Computed values

interstitial H near the interface of amorphous HfO2 on monolayer WS2, 0.4 Å into the monolayer WS2 from interface 1, bonded to 1 O at charge +1, bonded to 1 Hf at charge -1 by HISS (remark: one site in one model; one charge is only metastable; its depth differs with its charge; the same calculation in HSE06 missed its lab check) -> transition level above valence band of monolayer WS2 (+1/-1) 2.47 eV